We ran HSEsol on Pb2ZrSnO6 [Pmm2] and found that its calculated energy band gap is 3.33 eV.
When the (11-20) surface of YScIn2N4 [R-3m] (5.0 Å film) is calculated with GGA-PBEsol, the calculated energy band gap is 0.00 eV.